{"compound": "(101) face of alpha-cristobalite SiO₂ carrying 4.9 hydroxyls per square nanometre as single silanols", "system": "Se atom (in C3H9ClSbSeSi; bonded to Si and Sb; accepting an H bond from O) of the adsorbed product of the step O-SbCl2* + Se(SiMe3)2 → O-SbCl(Se(SiMe3))* + SiMe3Cl (earlier: SbCl3 binds at O-H and loses Cl as HCl), surface coverage 0.61 nm⁻²", "method": "r2SCAN+rVV10", "remark": "the product may have lower forms", "bond length d(Se-Si) [Å]": 2.33, "bond length d(Se-Sb) [Å]": 2.56, "hydrogen-bond distance to the H of the donor O–H group [Å]": 2.72, "height along the surface normal, measured from the adsorbate-free slab's topmost heavy atom [Å]": 2.1}